{"compound": "AlOF (amorphous)", "system": "ligand transfer F* + HBr → Br* + HF, which hands Br to a top Al atom (originally bonded to 4 F and 2 O), 1.39 nm² surface cell", "method": "r2SCAN+rVV10", "remark": "one site of one small amorphous model; the starting site has a lower form", "Bader charge of the reacting Al atom at the transition state [e]": 2.61, "Bader charge of the reacting F atom at the transition state [e]": -0.81, "Bader charge of the reacting H atom at the transition state [e]": 0.65, "Bader charge of the reacting Br atom at the transition state [e]": -0.67}
{"compound": "α-Al2O3 (1-102) surface without adsorbates", "system": "etch step PF3(g) → F (on 1 Al) + PF2 (on 2 Al and 1 O) (PF3 breaking its P-F bond), 1.22 nm² surface cell", "method": "r2SCAN+rVV10", "remark": "the saddle covers only a later part of the step; charges from the smooth valence density", "Bader charge of the reacting Al atom at the transition state [e]": 2.52, "Bader charge of the reacting O atom at the transition state [e]": -1.61, "Bader charge of the reacting P atom at the transition state [e]": 2.29, "Bader charge of the reacting F atom at the transition state [e]": -0.82}
{"compound": "α-cristobalite SiO2(101) at a hydroxyl coverage of 4.9 nm⁻² (one OH per silanol Si)", "system": "reaction O-AlMe2* + H2O2 → O-AlMe(OOH)* + CH4 (co-reactant's ligand exchange; following O-H* + AlMe3 → O-AlMe2* + CH4; the grafted Al is bonded to one O and one OH of the surface), 1.63 nm² supercell", "method": "r2SCAN+rVV10", "remark": "charges from the smooth valence density", "Bader charge on the reacting Al atom in the transition state [e]": 2.39, "Bader charge on the reacting C atom in the transition state [e]": -0.68}
{"compound": "α-AlF3(11-20) slab", "system": "ligand transfer F* + HI → I* + HF, which hands I to a top Al atom (originally bonded to 5 F), 1.39 nm² surface cell", "method": "r2SCAN+rVV10", "Bader charge of the reacting Al atom at the transition state [e]": 2.62, "Bader charge of the reacting F atom at the transition state [e]": -0.78, "Bader charge of the reacting H atom at the transition state [e]": 0.45, "Bader charge of the reacting I atom at the transition state [e]": -0.44}